Calculated properties

According to optB88-vdW//rev-vdW-DF2, COOH* on Rh(111) with C5H5 preadsorbed at 1.9 nm⁻² (surface cell area 1.57 nm²) (remark: the same calculation in rev-vdW-DF2 missed its lab check on clean surfaces; the clean surface's cell may differ in width) has an adsorption energy difference from the bare surface (positive if weaker) of -0.10 eV.
According to hybrid DFT (HSE06), the Si-Ba pair (Si_Hf–Ba_Hf) in monoclinic HfO2 (space group P21/c) (global-minimum configuration found for each charge state) (remark: not checked against measurements) has a change in defect formation energy at -1.5% volumetric strain under hydrostatic deformation, charge state -2, Fermi level at the VBM of 221 meV, a change in defect formation energy at +1.5% volumetric strain under hydrostatic deformation, charge state -2, Fermi level at the VBM of -198 meV, a change in defect formation energy at -2% biaxial strain in the (001) plane for charge state -2, with the Fermi level at the VBM of 448 meV, a change in defect formation energy at +2% biaxial strain in the (001) plane for charge state -2, with the Fermi level at the VBM of -417 meV, a change in defect formation energy at -1% strain under uniaxial stress along [100], charge state -2, Fermi level at the VBM of 152 meV and a change in defect formation energy at +1% strain under uniaxial stress along [100], charge state -2, Fermi level at the VBM of -162 meV.
According to DFT (r2SCAN), an O atom (bonded to 4 In; 2.67 Å from the defect) at an O vacancy with one H 2.7 Å away (charge -1; as H on metal; the missing O was bonded to 1 In and 2 Zn; the metals nearest to the vacant site are Zn at 1.2 Å, Zn at 1.8 Å, In at 2.3 Å, Ga at 2.9 Å and Ga at 2.9 Å) in InGaZnO4 with an amorphous structure (remark: not checked against measurements; a learned potential made the glass; metals trap two of the electrons, and in HSE06 such forms are almost never as stable as charge +1; without the cell's charged background, about 0.2 eV higher per unit of positive charge; with the core hole its sign may differ) has an initial-state O 1s core-level binding energy shift relative to the O average in the defect-free film of -0.28 eV and an initial-state O 1s core-level binding energy shift relative to the same atom in the defect-free structure of -0.28 eV.
According to RPBE//r2SCAN+rVV10, the reaction SnCl2(g) → SnCl2* (addition to dangling bonds; the Sn atom bridges the two sites) at the two atoms of one dimer (bare Ge and bare Ge) on H-terminated Ge(001)-(2×1) except at the reaction site (2.56 nm² surface cell) (remark: r2SCAN+rVV10 missed its lab check on barriers; a barrierless path may exist; a lower path may exist) has an activation energy with respect to the adsorbed reactant of 0.75 eV, a ΔE‡ measured from the infinitely separated reactants of -0.17 eV and a reverse barrier height Eb,rev of 0.16 eV.
At the r2SCAN+rVV10 on rescaled r2SCAN geometries level, one N atom captured by the Ti monovacancy in TiB2 (space group P6/mmm) (remark: not checked against measurements) shows a common logarithm of the vacancy content per matrix atom that puts half of the N in N–vacancy complexes at 100 °C of -27.0, a common logarithm of the vacancy content per matrix atom that puts half of the N in N–vacancy complexes at 400 °C of -15.2 and a common logarithm of the vacancy content per matrix atom that puts half of the N in N–vacancy complexes at 800 °C of -9.7.
At the dielectric-dependent range-separated hybrid r2SCAN level, Ni/arsenene (adatom on a free-standing β-phase monolayer) shows a q at EF = E_VBM + Eg/2 of 0.00 e, a highest stable charge state of 1 e and a minimum stable defect charge q_min of -1 e.
At the ωB97M-V/SMD//B3LYP-D4 level, Si(CH3)(OH)2-CH3 (solvent: water) (prior to attack on the bond marked by the dash) shows a WBI of the Si–C bond to the leaving group of 0.80, an IAO charge on the central Si atom of 1.74 e, an IAO atomic charge on the departing C atom of -0.94 e, an ε_HOMO of -10.526 eV and a LUMO energy (may be a diffuse state) of 0.818 eV.
At the hybrid DFT (HSE06) level, Ta on Ti's site in rutile TiO2 (space group P42/mnm) (charge 0, spin 1/2, about C2v symmetry, nucleus: Ti with 6 O at 2.00 to 2.03 Å, with the most spin) (remark: hardly checked against measurements for such a metal; the defect's images may have set the spin's place; the orbital term is left out, and may be large) shows an A_dip(⁴⁷Ti) (A∥ = A_iso + 2A_dip) of 13.0 MHz.
At the G0W0@ωB97X-D3(BJ)//ωB97X-D3(BJ) level, gaseous ZnI2 (name: zinc diiodide) shows a binding energy of occupied level 1, counted from the highest, with levels of like energy grouped of 10.0 eV.
At the PBEsol ΔSCF on r2SCAN+rVV10 geometries level, a surface Pt atom (bonded to 9 Pt, and to O of the adsorbate; level with the adsorbate-free surface's top heavy atom; one of 2 alike) beside the adsorbed product of the step H2O → OH* + H* (H2O dissociates at a bond to H) on pristine Pt(111) (surface concentration Γ = 0.94 nm⁻²) (remark: the program warned about the relaxation's electronic state; the product may have lower forms) shows a Pt 4f7/2 binding energy (referenced to the Fermi level, calibrated to one measured line) of 71.08 eV and a Pt 4f7/2 CLS relative to the substrate component of 0.01 eV.
According to PBE0-D3(BJ)/SMD//B3LYP-D4, the aqueous cleavage of the Ge-O bond of Ge(OH)3-OH by OH⁻ (3 further explicit waters, etchant at 1 mol/L, associative path) (remark: this method missed its lab check; the change with temperature is unreliable) has a log₁₀(k_TST/s⁻¹) per bond (80 °C, [etchant] = 1 M) of 6.9.
At the HSE06 ΔSCF on r2SCAN+rVV10 geometries level, an N atom (in a molecule with no bond to the surface; bonded to 2 C) of intact adsorbed 1,2,4-triazole on Si(100)-(2×1), with one OH and one H on each dimer, and every OH on the same side of the row (coverage 0.85 per nm²) (remark: not checked against measurements; the surface is metastable, as it has a lower form) shows a core-level N 1s binding-energy shift (relative to N bonded to 2 C in gaseous triazole) of -1.23 eV.
According to r2SCAN ΔSCF on r2SCAN+rVV10 geometries, an I atom (bonded to Si, and to Zr of the surface) of intact adsorbed SiH2I2 on clean monoclinic ZrO2(-111) slab (surface concentration Γ = 0.75 nm⁻²) (remark: not checked against measurements; partly dissociated, with a bond stretched by over 18%; at best metastable, as a reacted form is lower) has an I 3d5/2 binding energy shift relative to I bonded to Si in gas-phase SiH2I2 of -1.60 eV, an initial-state contribution to the iodine 3d5/2 chemical shift from iodine bonded to silicon in SiH2I2 vapour of -0.31 eV and an I 3d5/2 core-level shift minus its initial-state part, relative to I bonded to Si in gas-phase SiH2I2 of -1.29 eV.
According to DFT (r2SCAN), an interstitial Pd impurity in hydrogenated silicon nitride dielectric (amorphous SiN:H, [H] = 20 at.%) (net charge +1, mean of per-cell minimum-energy sites) (remark: this method missed its lab check; the glass is a bond-switching model) has a nearest-neighbor distance of Pd of 1.93 Å.
At the rev-vdW-DF2//r2SCAN+rVV10 level, O3 on the α-cristobalite SiO2(101) facet with 4.9 OCH3 moieties per nm² (not dissociated, surface concentration 0.61E14 cm-2) (remark: not checked against measurements; at best metastable, as a reacted form is lower in r2SCAN+rVV10) shows an adsorption energy E_ads (negative = exothermic) of -0.14 eV.
According to RPBE//rev-vdW-DF2, Si2Cl6* on acac-precovered NiSi(111) (mixed Ni–Si termination, 1.9 acac ligands/nm²) (1.54 nm² cell, acac: acetylacetonate) (remark: the same calculation in rev-vdW-DF2 missed its lab check on clean surfaces; the clean surface's cell may differ in width) has an adsorption energy difference from the bare surface (positive if weaker) of 0.03 eV.
According to PBEsol on HSE06 geometries, Ga-site Pt (Pt_Ga) in ZB GaAs (defect charge +1, total spin 1, approximate point group Cs) (remark: the ground state is unsure; sensitive to the k-mesh) has a total arsenic spin population of 1.11 electrons, a total gallium spin population of 0.39 electrons and a total platinum spin population of 0.50 electrons.
According to ωB97M-V//ωB97X-D3(BJ), the addition reaction WOCl4 + HBr → W(OH)BrCl4 in the gas phase (remark: not checked against measurements) has an enthalpy barrier at 298 K with respect to the free reactants on the singlet potential energy surface of 95.0 kJ/mol.
According to PBEsol on HSE06 geometries, Al-site Ru (Ru_Al) in wurtzite AlN (space group P63mc) (charge 0, spin 1/2, about C1 symmetry, nucleus: Al with 4 N at 1.84 to 1.89 Å, 3.21 Å from the atom with the most spin) has an aluminum-27 nuclear quadrupole coupling eQV_zz/h of -2.39 MHz and a N↑ − N↓ in the atom's Voronoi cell of 0.020 electrons.
According to DFT (r2SCAN), W at the Σ3 (112)[1-10] symmetric tilt grain boundary in fcc Cu (substituting for Cu, 1.6 solute atoms per nm²) has a d_min(W-Cu) of 2.55 Å, a tungsten solute charge by Bader partitioning of 0.58 e and an additional expansion perpendicular to the boundary plane vs. the clean boundary of 0.03 Å.
According to r2SCAN+rVV10, the band of the O-H stretch of OH bonded to two Al (the higher in wavenumber of 2 such; 3 modes per cell) at the reacting site before the step O-H* + Si(nPr)Cl3 → O-Si(nPr)Cl2* + HCl on hydroxyl-covered (0001) face of alpha-Al2O3 with 15.3 bridged OH groups/nm² (cell area 1.4 nm²) (remark: such values missed their lab check in r2SCAN+rVV10) has an intensity-weighted band center in the harmonic approximation of 3865 1/cm, a ν_anh (Morse estimate) of 3678 1/cm and a harmonic wavenumber after deuteration (H → D) of 2813 1/cm.
At the r2SCAN ΔSCF level, the P-N pair (P_Si–N_O) in hafnon (HfSiO4) (charge 0, atom: N with 1 P at 1.55 Å and 2 Hf at 2.11 to 2.21 Å, part of the defect) (remark: such values missed their lab check) shows a N 1s binding energy minus that of nitrogen substituting for oxygen in charge state -1 of 1.33 eV, an initial-state N 1s binding-energy shift with respect to the N_O defect with charge -1 of 1.15 eV and a final-state screening term in ΔEB(N 1s) relative to N_O(q = -1) of 0.18 eV.
According to DD-PBE0 on HSE06 geometries, Al on C's site next to O on C's site in C (space group Fd-3m) (charge 0, spin 1/2, about Cs symmetry, nucleus: C with 4 C at 1.53 to 1.54 Å, 3.7 Å from the atom with the most spin, mean of 2 alike) has an A_iso(¹³C) of 11.5 MHz, a dipolar ¹³C hyperfine coupling constant T (A∥ = a_iso + 2T) of 1.49 MHz and a N↑ − N↓ in the atom's Voronoi cell of 0.011 electrons.
According to rev-vdW-DF2, CHC* on Al/Cu-terminated θ-CuAl2(101) (surface cell area 1.41 nm²) (remark: not checked against measurements; the surface itself rearranges; lies above a mixture of thinner and denser layers in rev-vdW-DF2) has an E_f per adsorbate at 7.1 nm⁻² (average, referenced to CH4(g) and H2(g)) of 3.47 eV and an E_f per adsorbate at 9.9 nm⁻² (average, referenced to CH4(g) and H2(g)) of 3.71 eV.
According to r2SCAN on r2SCAN+rVV10 geometries, a Cl atom (in Cl5Si2; bonded to Si; one of 4 alike) of reacted Si2Cl6 (split into Cl5Si2 (on Al) and Cl (on Al)) on pristine Al(111) (surface concentration Γ = 0.91 nm⁻²) (remark: other products may be lower; a charge-transfer final state, so the main line may lie higher) has a Bader charge on Cl in the core-hole state, including the charge of the hole of -0.05 e and an extra electrons in the adsorbate's Bader volumes with the core hole relative to the ground state (overestimate of charge transfer) of 0.59.
According to r2SCAN on HSE06 geometries, the H-N pair (H_i–N_B) in h-BN (at the measured lattice, charge 0, spin 1/2, about Cs symmetry, nucleus: N with 2 N at 1.40 Å, part of the defect and with the most spin) (remark: in a test radical the isotropic part was over 25% off the all-electron value) has an isotropic part of the nitrogen-14 hyperfine tensor of 61.1 MHz and a nitrogen-14 anisotropic hyperfine parameter (A∥ − a)/2 of 40.7 MHz.
At the r2SCAN+rVV10 level, the reaction Cu(N2H4)* + Cl* → Cu vacancy + CuCl(N2H4)(g) at a top Cu atom (originally bonded to 3 Cl) on (110)-oriented CuCl surface (1.60 nm² surface cell) (remark: not checked against measurements; the whole slab distorted, so it may not be the real surface) shows an energy change on desorption of the etch product of 2.04 eV.
At the LAK on r2SCAN geometries level, the P6₃mc phase of InN with 1.39% of its nitrogen atoms replaced by selenium (4.5×10²⁰ cm⁻³) (neutral dopants in a periodic supercell, undoped r2SCAN lattice parameters, without SOC) (remark: the same calculation in HSE06 missed its lab check) shows a calculated band-gap change ΔEg for jellium electron doping of the pure host to the same carrier concentration of -0.009 eV, an optical bandgap increase of the undoped host with as many excess electrons in a homogeneous neutralizing background of 1.274 eV, an electron optical mass in the jellium-doped pure host at equal carrier density of 0.325 m_0 and an unscreened Drude plasma energy with the dopants replaced by jellium at the same free-electron density of 1.37 eV.
According to r2SCAN on r2SCAN+rVV10 geometries, a C atom (bonded to H, 2 C and Zr; one of 5 alike) of intact adsorbed ZrCp(NMe2)3 on bare, distorted (100) surface of cubic TaN (surface concentration Γ = 0.65 nm⁻²) (remark: the thin slab distorts; the surface is metastable, as it has a lower form) has a ground-state q_Bader(C) of -0.15 e.
At the rev-vdW-DF2 level, a parallel bilayer of WS2 sliding from AbA BcB to AbA CaC stacking (at -1% biaxial strain, sites lettered from the bottom, anions in capitals) (remark: not checked against measurements; this method probably binds layers somewhat too strongly) shows an interlayer cohesive energy of 22.43 meV Å⁻², an interlayer slip barrier of 14.72 meV per unit cell and a barrier height per unit area along the sliding path of 1.725 meV Å⁻².
According to harmonic transition-state theory on optB88-vdW//rev-vdW-DF2, the reaction Ru(C2H5)Cp(CO)2* → Ru(C2H5)Cp(CO)* + CO* on Ru(0001) precovered with 3.1 C2H5 per nm² (1.59 nm² cell) (remark: the same calculation in rev-vdW-DF2 missed its lab check on clean surfaces' barriers; the barrier may be too high, as the path starts above the reactants' lowest state; any barrier to entering the layer is left out; may be too fast, as any rise to the separated fragments isn't counted) has a log10 γ (reaction probability per gas-phase collision with the surface, no blocking by the layer, 300 °C) of 0.0.
According to rev-vdW-DF2, an Al(CH3)2Cl surface species on the mixed Al–Sc termination of Al3Sc(111) with cyclopentadienyl (Cp) preadsorbed at an areal density of 3.0 nm⁻² (surface cell area 2.03 nm²) (remark: this method missed its lab check on clean surfaces; the surface itself rearranges; an adsorbed state may be short-lived; may include a further rebuilding of the surface; the clean surface's cell may differ in width) has an adsorption energy difference from the bare surface (positive if weaker) of 0.54 eV.